Calculated properties

Compound  Space group  System  Method  Remark  Result  experiment
MgZn2N2  No. 164  -  r2SCAN  -  crystallographic density Dx 5.60 g cm⁻³; decomposition energy ΔEd (compound minus competing phases) 30 meV/atom; cohesive energy Ec 3.17 eV atom⁻¹  -
rock-salt lanthanum monosulfide  -  -  r2SCAN  -  ΔEf -2.44 eV atom⁻¹  formation enthalpy -456 kJ/mol (298 K)
copper (Cu)  No. 225  -  PBEsol  -  mean energy for a set of vacant lattice sites 1.26 eV  -
Zr3ON  No. 148  (0001) slab  the study of a molecule's splitting in DFT (r²SCAN, on a path from the gas that only a learned potential relaxed)  on (0001)  energy barrier for dissociating gaseous H2 on the surface (r²SCAN) 0 eV  -